Computed values

Crystal; Symmetry; Method; Theoretical band gap [eV]
Fr3FeCl5; I4/mcm; r2SCAN+U+rVV10; 2.91
K3LaPu2S6; C2/m; DFT-HSE06; 2.14
Rb2AuAsS4; P21/m; DFT-HSE06; 1.92
HgInAlSe4; I-4; DFT-HSE06; 1.86
CdThV2O8; I-4m2; DFT-HSE06; 4.61
C16H15F3N2S; P-1; DFT-HSE06; 4.24
K2N3; Fdd2; DFT-HSE06; 0.00
Ba4SrRu3O12; P63mc; DFT-HSE06; 1.71
BaPd2Zn2; I4/mmm; DFT-r2SCAN; 0.00
Cs6Ag2Br3Cl; C2/m; DFT-HSE06; 2.37
Ra3Mg2As4; C2/m; DFT-HSE06; 0.20
PbZnP2O7; P21/c; DFT-HSE06; 5.84